A neutral Ta vacancy (V_{Ta}) in TaNbO5 in Pmc21 (periodic cell with 28 atoms) was studied in PW91, where its net spin moment of the cell equals 5 μB and its largest spin moment on one atom equals 1.391 μB.

Within PET-MAD-S 1.6 (machine-learned potential), the WZ gallium(III) arsenide (10-10) surface (d_slab = 14.1 Å) is found to have a surface energy of 0.59 J/m2. Experiment gives GaAs (zinc-blende, F-43m) a surface energy of 0.86 J/m² ((110) face).

Within DFT-PBEsol, Cd2SnGeO6 in R3 is found to have a formation energy of -1.45 eV/atom.

the TiWO5 (100) surface in Pmn21 (d_slab = 3.8 Å) was studied in MACE-MPA-0 (machine-learned potential), where its surface energy equals 0.43 J/m2.

A neutral Ge vacancy (V_{Ge}) (site 1 of 5) in Si6Ge5Sn in P3m1 (periodic cell with 36 atoms) was studied in DFT (r2SCAN) (remark: doubtful: the moment doesn't fit the electron count, so bands are partly filled on this k-mesh), where its calculated gap between filled and empty levels equals 0.000 eV.

the WIrO4 (100) surface in Cmmm (d_slab = 6.6 Å) was studied in DFT (r2SCAN) (remark: doubtful: it includes the strain energy of another functional's geometry), where its surface energy equals 1.74 J/m2.

Within MACE-MPA-0 (machine-learned potential), the theta-aluminium oxide (100) surface (d_slab = 17.2 Å) is found to have a surface energy of 0.63 J/m2. In the lab, Al2O3 (phase not stated) shows a mean surface energy of 0.905 J/m² (polycrystal).

SiGe in C2/c was studied in DFT-PBEsol, where its volume equals 19.3 Å³/atom.

Within DFT-PBEsol, the (11-20) surface of KBiS2 in R-3m (6.1 Å film) is found to have an ionization potential of 4.26 eV.

The (100) surface of In2Al5 in C2/m (8.9 Å film) was studied in DFT-PBE (remark: doubtful: it includes the strain energy of another functional's geometry), where its surface energy equals 0.77 J/m2.

WMo3 in C2/m was studied in DFT (r2SCAN), where its volume equals 15.8 Å³/atom.

Within DFT (r2SCAN), the TaNbP2 (010) surface in Pmm2 (d_slab = 5.0 Å) is found to have a density of states within about 0.2 eV of the Fermi level of 0.816 states/eV per atom.

potassium hexafluoroplatinate (K2PtF6) in P-3m1 was studied in HSE06@PBE, where its calculated band gap equals 4.68 eV.

Within DFT-PBE, the C54 titanium disilicide (001) surface in Fddd (d_slab = 6.4 Å) is found to have a density of states within about 0.2 eV of the Fermi level of 0.916 states/eV per atom.

Within vdW-DF2, rock-salt scandium mononitride (remark: doubtful: it includes the strain energy of another functional's geometry) is found to have a formation energy of -2.21 eV/atom. In experiments on it, the formation enthalpy is -1.474 eV/atom (single crystal, 298 K).

In2AsP in P3m1 was studied in SevenNet-0 (machine-learned potential), where its elastic constant C44 equals 20.92 GPa, its Poisson's ratio (Hill average) equals 0.303, its longitudinal speed of sound in a polycrystal equals 4.051 km/s, its transverse speed of sound in a polycrystal equals 2.154 km/s and its elastic Debye temperature equals 236.6 K.

Within DFT-PBEsol, Zr substituting for Nb in TaNb2Co3 in P4/mmm (1 in 8) is found to have a substitution energy of -0.41 eV.

Within DFT (LDA), ScInN2 in P4/mmm is found to have a hole mass (harmonic mean over directions) of 0.507 m_e, a shear modulus (Hill average) of 127.6 GPa, a Young's modulus (Hill average) of 318.1 GPa, an elastic constant C11 of 405.8 GPa and an elastic constant C12 of 96.32 GPa.

Within DFT-PBEsol, a thin film exposing the (10-10) face of ditantalum carbide (Ta2C) (approx. thickness 11 Å, Mo instead of the outermost Ta) is found to have a density of states within about 0.2 eV of the Fermi level of 0.614 states/eV per atom.

Within DFT-PBEsol, the (010) surface of Ti2N2O in Cmc21 (6.0 Å film) is found to have a mean distance to the nearest neighbour of 1.797 Å, a distance between the film's outermost nuclei of 5.796 Å and a shortest distance between two atoms of 1.753 Å.

In4AlP3Sb2 in Cm was studied in DFT-PBEsol, where its lattice constant a equals 22.33 Å, its lattice constant b equals 4.263 Å, its lattice constant c equals 6.002 Å, its density equals 4.962 g/cm³, its mean distance to the nearest neighbour equals 2.537 Å and its β of the conventional cell equals 105.4 °.

Within optB88-vdW, the (110) surface of KNaH2 in P4/mmm (12.8 Å film) is found to have an ionization potential of 3.82 eV.

Within SevenNet-0 (machine-learned potential), the (001) face of pyrolusite (manganese(IV) oxide) (d_slab = 5.8 Å) (remark: not the ground state) is found to have a surface energy of 1.46 J/m2.

The (001) surface of KNaTe in Pnma (18.5 Å film) was studied in DFT (LDA), where its ionization potential equals 3.77 eV.